GGA-PBEsol run on Ge3Se4O2 (No. 1), under biaxial strain of -2.4% in the (010) plane finished: volume = 21.9 Å³/atom
LDA run on Al2AgSe3I (No. 8) finished: mean electron mass = 0.17 m_e
HISS run on wurtzite ZnS (No. 186), under +2.25% shear between [1-100] and [0001] finished: calculated smallest direct gap = 3.965 eV, energy relative to the unstrained cell = 0.978 meV/atom, shear stress = 0.710 GPa; vs observed: unstrained ZnS (2H, P63mc): band gap = 3.89 eV
mBEEF run on Lu3N2 (No. 164) finished: volume = 16.4 Å³/atom
GGA-PBEsol run on Sr3BaO8 (No. 44) finished: density = 4.080 g/cm³, mean distance to the nearest neighbour = 1.828 Å, lattice constant a = 5.345 Å, lattice constant b = 9.893 Å, lattice constant c = 8.130 Å, mean distance from Sr to its 8 nearest neighbours = 2.546 Å
SevenNet-0 (machine-learned potential) run on Au4PtBa (No. 65), under 2 GPa finished: volume = 22.0 Å³/atom
HSE run on ZnCd4SSe4 (Imm2) finished: calculated band gap = 1.62 eV
GGA-PBEsol run on CaBaSbF (No. 129) (remark: doubtful) finished: static permittivity = 16.9
r²SCAN run on HfRbCsBr4I2 (No. 8) finished: energy of formation = -1.87 eV/atom
GGA-PBEsol run on ZnMg5S2Te4 (No. 156), under biaxial strain of +1.2% in the (0001) plane finished: energy relative to the unstrained cell = 1.947 meV/atom, mean in-plane stress, positive in tension = 0.898 GPa
GGA-PBEsol run on Na2S3 (No. 43) finished: static permittivity = 7.4
PET-OMAD-S (machine-learned potential) run on ZrGe (No. 63), under biaxial strain of -3% in the (001) plane finished: volume = 17.7 Å³/atom
r²SCAN run on ZnSi (R-3m) finished: resistivity times mean free path, ρλ (along c) = 5.696 10⁻¹⁶ Ω m²
PET-OMAD-S (machine-learned potential) run on layered antiperovskite Na4OI2 finished: mean lattice thermal conductivity at 300 K = 1.123 W/(m K), lattice thermal conductivity across the c axis at 300 K = 1.323 W/(m K), lattice thermal conductivity along the c axis at 300 K = 0.723 W/(m K), mean lattice thermal conductivity at 300 K with a single isotope of each element = 1.124 W/(m K)
r²SCAN run on Pd2V3 (No. 139) finished: volume = 13.9 Å³/atom
r2SCAN+rVV10 run on CoI3 (No. 148), under 4.5 GPa finished: lattice constant a = 6.440 Å, lattice constant c = 17.99 Å, density = 6.780 g/cm³, mean distance to the nearest neighbour = 2.551 Å, shortest distance from I to its first shell of neighbours = 2.551 Å, longest distance from I to its first shell of neighbours = 2.557 Å